Q: What does LAK on r2SCAN geometries give for a Zn atom (bonded to 5 O; to 4 O without the defect; 2.75 Å from the defect) at interstitial H (charge -1; as a hydroxyl; nearest metals Ga at 2.2 Å, Ga at 2.5 Å, Ga at 2.7 Å, Zn at 2.8 Å and In at 3.0 Å) in amorphous InGaZnO4 (remark: such values missed their lab check; a learned potential made the glass; metals trap two of the electrons, and in HSE06 such forms are almost never as stable as charge +1; includes a lasting rearrangement of the glass)?
A: The ⁶⁷Zn NQCC (C_Q) is -15.2 MHz.